DFT results

Ca3 Ni8 Sc1 (space group R3m, rhombohedral) was studied in r2SCAN+SOC, where its magnetocrystalline anisotropy K equals -0.0027 MJ/m³. N1 Pt1 V2 (space group P6_3/mmc, hexagonal) was studied in r2SCAN+SOC, where its magnetocrystalline anisotropy K equals 1.37 MJ/m³ and its E_MCA equals 0.20 meV per magnetic atom. Within r2SCAN+SOC, Co1 Rh1 Sc2 (space group P4/mmm, tetragonal) is found to have a magnetocrystalline anisotropy K of -0.0070 MJ/m³ and an E_MCA of -0.0028 meV per magnetic atom. Cr1 Hf1 Se4 (space group P2/m, monoclinic) was studied in r2SCAN+SOC, where its magnetocrystalline anisotropy K equals 0.28 MJ/m³ and its E_MCA equals 0.23 meV per magnetic atom. Fe1 O6 Sr1 Te1 (space group P-31c, trigonal) was studied in r2SCAN+SOC, where its magnetocrystalline anisotropy K equals 1.26 MJ/m³, its E_MCA equals 0.97 meV per magnetic atom, its magnetic anisotropy field H_K equals 8.4 T, its hardness parameter κ equals 3.34 and its theoretical maximum energy product equals 28 kJ/m³. Within r2SCAN+SOC, Co1 La1 N1 P1 (space group P4/nmm, tetragonal) is found to have a magnetocrystalline anisotropy K of -0.29 MJ/m³ and an E_MCA of -0.11 meV per magnetic atom. Mn3 Rh1 V4 (space group P4/mmm, tetragonal) was studied in r2SCAN+SOC, where its magnetocrystalline anisotropy K equals 0.11 MJ/m³ and its E_MCA equals 0.011 meV per magnetic atom. Co1 Pd2 (space group Pnma, orthorhombic) was studied in r2SCAN+SOC, where its magnetocrystalline anisotropy K equals 0.17 MJ/m³, its E_MCA equals 0.045 meV per magnetic atom, its magnetic anisotropy field H_K equals 0.56 T, its hardness parameter κ equals 0.60 and its theoretical maximum energy product equals 120 kJ/m³. potassium dithioferrate (space group C2/c, monoclinic) was studied in r2SCAN+SOC, where its magnetocrystalline anisotropy K equals 0.050 MJ/m³. Mn8N (space group I4/mmm) was studied in r2SCAN+SOC, where its magnetocrystalline anisotropy K equals -0.11 MJ/m³ and its E_MCA equals -0.011 meV per magnetic atom. Within r2SCAN+SOC, Cr1 Mg1 Zr1 (space group P4/nmm, tetragonal) is found to have a magnetocrystalline anisotropy K of -0.10 MJ/m³ and an E_MCA of -0.037 meV per magnetic atom. Cr3 Fe1 (space group Cmmm, orthorhombic) was studied in r2SCAN+SOC, where its magnetocrystalline anisotropy K equals 0.087 MJ/m³ and its E_MCA equals 0.0070 meV per magnetic atom.